tetragonal CaV₃O₆ (space group #137); r2SCAN+U; heat of formation -2.7 eV per atom
orthorhombic CaSi₆N₈ (space group #44); r2SCAN; high-frequency dielectric constant ε_∞ (r2SCAN) 4.26